DFT results

At the PBE+D3 level, CdHgZnTe3 (P1) shows an electron effective mass m* of 0.03 m_0.

At the r2SCAN+D3(BJ)-ATM level, As2Br2SSe (P2_1/m, No. 11) shows an electron effective mass m* of 0.37 m_0.

According to optB86b-vdW, GaGeO7ScSi (P1, No. 1) has an electron effective mass m* of 0.46 m_0.

At the vdW-DF-cx level, ZnSiN2 (R3m) shows an electron effective mass m* of 0.21 m_0.

At the r2SCAN+rVV10 level, an isolated sheet of MoO6W (Pmn2_1, No. 31) (1 layer) shows an electron effective mass m* of 0.54 m_0.

According to PBE+D3(BJ), an isolated sheet of Bi2S3Sb2Te3 (C2/m, No. 12) (2 layers) has an electron effective mass m* of 0.12 m_0.

According to TPSS, As8GeK4Na4Si3 (C2, No. 5) has an electron effective mass m* of 0.96 m_0.

At the GLLB-SC level, CsPbI2Br perovskite (P4/mmm) shows an electron effective mass m* of 0.20 m_0.